Simulation summary

* Hf2ZrRuN4 (Pmmm), +1.6% biaxial strain in the (001) plane: GGA-PBE density of states within about 0.2 eV of the Fermi level 0.347 states/eV per atom, energy relative to the unstrained cell 8.419 meV/atom, mean in-plane stress, positive in tension 7.377 GPa
* GeNi2Pt2Si3 (Pm), -1% uniaxial deformation along [100]: GGA-PBE density of states within about 0.2 eV of the Fermi level 0.273 states/eV per atom, energy relative to the unstrained cell 0.972 meV/atom, uniaxial stress, positive in tension -2.050 GPa
* strontium ruthenium niobium oxide (Sr2RuNbO6) (I4/m), (001) biaxial strain, ε = -1%: GGA-PBE density of states within about 0.2 eV of the Fermi level 0.331 states/eV per atom, spin polarisation near the Fermi level -86.61 %, largest spin moment on one atom 0.767 μB, energy relative to the unstrained cell 2.705 meV/atom, mean in-plane stress, positive in tension -3.122 GPa
* vanadium tantalum carbide (VTaC2) (P4/mmm): GGA-PBE density of states within about 0.2 eV of the Fermi level 0.495 states/eV per atom, mean Fermi velocity 5.274 10⁵ m/s
* copper zinc tin oxide (Cu2ZnSnO4) (P4mm): r²SCAN+D3(BJ) density of states within about 0.2 eV of the Fermi level 0.263 states/eV per atom
* CdI2-type PtSe2, (0001) biaxial strain, ε = +1%: r2SCAN meta-GGA density of states within about 0.2 eV of the Fermi level 0.204 states/eV per atom
* As2PbSi (P3m1): GGA-PBE density of states within about 0.2 eV of the Fermi level 0.286 states/eV per atom, mean Fermi velocity 6.713 10⁵ m/s
* intermetallic Al4NbRu5 (P4/m), shear strain of +1.5% between the [110] and [001] directions: DFT-LDA density of states within about 0.2 eV of the Fermi level 0.569 states/eV per atom
* intermetallic AgCuAl2 (R3m): GGA-PBEsol density of states within about 0.2 eV of the Fermi level 0.285 states/eV per atom, mean Fermi velocity 9.140 10⁵ m/s
* intermetallic MnFeNi6 (Fm-3m): r2SCAN meta-GGA density of states within about 0.2 eV of the Fermi level 0.449 states/eV per atom, spin polarisation near the Fermi level -37.78 %, shear modulus (Hill average) 106.3 GPa, Young's modulus (Hill average) 271.2 GPa, elastic constant C11 285.7 GPa, elastic constant C12 159.1 GPa
* ordered Ta0.6Nb0.4N (Amm2), (001) biaxial strain, ε = -1%: GGA-PBEsol density of states within about 0.2 eV of the Fermi level 0.067 states/eV per atom, energy relative to the unstrained cell 5.402 meV/atom, mean in-plane stress, positive in tension -8.160 GPa
* intermetallic IrAl2 (P4/mmm): GGA-PBE density of states within about 0.2 eV of the Fermi level 0.329 states/eV per atom, mean Fermi velocity 8.354 10⁵ m/s